{"compound": "gahnite (zinc aluminate)", "method": "DFT-LDA", "computed width of the largest electronic gap close to EF [eV]": 4.029, "computed electronic gap between occupied and empty levels [eV]": 4.029}